- PtRuSc2 (P4/mmm): DFT (r2SCAN) main component Vzz of the EFG tensor at Pt 21.6 ×10²¹ V/m², asymmetry parameter of the electric field gradient at Pt 0.00
- Au8CuPt2 (C2/m): DFT (r2SCAN) main component Vzz of the EFG tensor at Pt 2.81 ×10²¹ V/m², asymmetry parameter of the electric field gradient at Pt 0.59
- AuCsI2 (C2/m): r²SCAN+rVV10 main component Vzz of the EFG tensor at Au -38.0 ×10²¹ V/m², asymmetry parameter of the electric field gradient at Au 0.28
- SrMgPt2Ge2 (P-3m1): DFT (r2SCAN) main component Vzz of the EFG tensor at Pt 15.3 ×10²¹ V/m², asymmetry parameter of the electric field gradient at Pt 0.00
- IrNi4V (C2/m): DFT (r2SCAN) main component Vzz of the EFG tensor at Ir 8.59 ×10²¹ V/m², asymmetry parameter of the electric field gradient at Ir 0.59
- CuPtZr2 (P21/m): DFT (r2SCAN) main component Vzz of the EFG tensor at Pt 24.8 ×10²¹ V/m², asymmetry parameter of the electric field gradient at Pt 0.14
- Ni2AuAl (P4/mmm): DFT (r2SCAN) main component Vzz of the EFG tensor at Au 1.52 ×10²¹ V/m², asymmetry parameter of the electric field gradient at Au 0.00
- Mg3IrZn2 (P2/m): DFT (r2SCAN) main component Vzz of the EFG tensor at Ir -9.23 ×10²¹ V/m², asymmetry parameter of the electric field gradient at Ir 0.67, magnitude of the Ir quadrupole coupling constant 182 MHz, highest nuclear quadrupole resonance frequency of iridium 97.7 MHz
- Na2HgOBr2 (Cmcm): r²SCAN+rVV10 main component Vzz of the EFG tensor at Hg -62.5 ×10²¹ V/m², asymmetry parameter of the electric field gradient at Hg 0.03
- Pd3IrCa2Ge4 (P-4m2): DFT (r2SCAN) main component Vzz of the EFG tensor at Ir -0.57 ×10²¹ V/m², asymmetry parameter of the electric field gradient at Ir 0.00
- AuRuSc2C (P4/mmm): DFT (r2SCAN) main component Vzz of the EFG tensor at Au 0.99 ×10²¹ V/m², asymmetry parameter of the electric field gradient at Au 0.00, magnitude of the Au quadrupole coupling constant 13.1 MHz, highest nuclear quadrupole resonance frequency of gold 6.54 MHz
- Mg3PtGa (P21/c): DFT (r2SCAN) main component Vzz of the EFG tensor at Pt -22.2 ×10²¹ V/m², asymmetry parameter of the electric field gradient at Pt 0.23
- PtNi3U2Si4 (P-4m2): DFT (r2SCAN) main component Vzz of the EFG tensor at Pt -16.8 ×10²¹ V/m², asymmetry parameter of the electric field gradient at Pt 0.09
- Ga3Ir2Sr3 (Cmcm): DFT (r2SCAN) main component Vzz of the EFG tensor at Ir -9.78 ×10²¹ V/m², asymmetry parameter of the electric field gradient at Ir 0.38, magnitude of the Ir quadrupole coupling constant 193 MHz, highest nuclear quadrupole resonance frequency of iridium 98.7 MHz
- AuPt2 (I4/mmm): DFT (r2SCAN) main component Vzz of the EFG tensor at Pt -2.10 ×10²¹ V/m², asymmetry parameter of the electric field gradient at Pt 0.00, main component Vzz of the EFG tensor at Au -1.73 ×10²¹ V/m², asymmetry parameter of the electric field gradient at Au 0.00, magnitude of the Au quadrupole coupling constant 22.9 MHz, highest nuclear quadrupole resonance frequency of gold 11.4 MHz
- Ir2Ca2Ge2B (C2/m): DFT (r2SCAN) main component Vzz of the EFG tensor at Ir 4.93 ×10²¹ V/m², asymmetry parameter of the electric field gradient at Ir 0.55
- Fe5Ni6Ir (Immm): DFT (r2SCAN) main component Vzz of the EFG tensor at Ir 3.13 ×10²¹ V/m², asymmetry parameter of the electric field gradient at Ir 0.06, magnitude of the Ir quadrupole coupling constant 61.8 MHz, highest nuclear quadrupole resonance frequency of iridium 30.9 MHz
- AlY2Si (Pmc21): DFT (r2SCAN) main component Vzz of the EFG tensor at Al 1.26 ×10²¹ V/m², asymmetry parameter of the electric field gradient at Al 0.87, magnitude of the Al quadrupole coupling constant 4.48 MHz, highest nuclear quadrupole resonance frequency of aluminum 1.21 MHz, asymmetry parameter of the electric field gradient at Si 0.10
- OsRb2Cs3O6 (C2/m): DFT (r2SCAN) main component Vzz of the EFG tensor at Os 17.2 ×10²¹ V/m², asymmetry parameter of the electric field gradient at Os 0.27
- AlZn2PtSr (Imm2): DFT (r2SCAN) main component Vzz of the EFG tensor at Pt -7.13 ×10²¹ V/m², asymmetry parameter of the electric field gradient at Pt 0.34
- AuRuSc2 (P4/mmm): DFT (r2SCAN) main component Vzz of the EFG tensor at Au -12.0 ×10²¹ V/m², asymmetry parameter of the electric field gradient at Au 0.00, magnitude of the Au quadrupole coupling constant 159 MHz, highest nuclear quadrupole resonance frequency of gold 79.4 MHz
- Sn4CuPt2 (R-3m): DFT (r2SCAN) main component Vzz of the EFG tensor at Pt -3.55 ×10²¹ V/m², asymmetry parameter of the electric field gradient at Pt 0.00
- Sn10Ir4La5 (P4/mbm): DFT (r2SCAN) main component Vzz of the EFG tensor at Ir 8.20 ×10²¹ V/m², asymmetry parameter of the electric field gradient at Ir 0.94, magnitude of the Ir quadrupole coupling constant 162 MHz, highest nuclear quadrupole resonance frequency of iridium 92.1 MHz
- AuAg3Sr4 (Pmm2): DFT (r2SCAN) main component Vzz of the EFG tensor at Au 11.7 ×10²¹ V/m², asymmetry parameter of the electric field gradient at Au 0.74, magnitude of the Au quadrupole coupling constant 155 MHz, highest nuclear quadrupole resonance frequency of gold 84.2 MHz
- IrCoSrAs2 (I-4m2): DFT (r2SCAN) main component Vzz of the EFG tensor at Co 0.78 ×10²¹ V/m²
- Ni6IrPd (P4/mmm): DFT (r2SCAN) main component Vzz of the EFG tensor at Ir -1.62 ×10²¹ V/m², asymmetry parameter of the electric field gradient at Ir 0.00, magnitude of the Ir quadrupole coupling constant 31.9 MHz, highest nuclear quadrupole resonance frequency of iridium 16.0 MHz
- InSr2Ba (Immm): DFT (r2SCAN) main component Vzz of the EFG tensor at In -6.13 ×10²¹ V/m², asymmetry parameter of the electric field gradient at In 0.75, magnitude of the In quadrupole coupling constant 114 MHz, highest nuclear quadrupole resonance frequency of indium 18.2 MHz
- InIrTiMg (P4mm): DFT (r2SCAN) main component Vzz of the EFG tensor at Ir 2.88 ×10²¹ V/m², asymmetry parameter of the electric field gradient at Ir 0.00, magnitude of the Ir quadrupole coupling constant 56.8 MHz, highest nuclear quadrupole resonance frequency of iridium 28.4 MHz
- Zn8Au2Zr (Immm): DFT (r2SCAN) main component Vzz of the EFG tensor at Au -12.3 ×10²¹ V/m², asymmetry parameter of the electric field gradient at Au 0.26
- ZnSr4Ba (P4/mmm): DFT (r2SCAN) main component Vzz of the EFG tensor at Ba -5.63 ×10²¹ V/m², magnitude of the Ba quadrupole coupling constant 32.1 MHz, highest nuclear quadrupole resonance frequency of barium 16.1 MHz, main component Vzz of the EFG tensor at Zn 0.31 ×10²¹ V/m², magnitude of the Zn quadrupole coupling constant 0.921 MHz, highest nuclear quadrupole resonance frequency of zinc 0.276 MHz
- IrInSn2 (Cmcm): DFT (r2SCAN) main component Vzz of the EFG tensor at Ir -3.73 ×10²¹ V/m², asymmetry parameter of the electric field gradient at Ir 0.80, magnitude of the Ir quadrupole coupling constant 73.7 MHz, highest nuclear quadrupole resonance frequency of iridium 40.6 MHz
- Pt9Hf2Sc (P4/mmm): DFT (r2SCAN) main component Vzz of the EFG tensor at Hf -0.81 ×10²¹ V/m²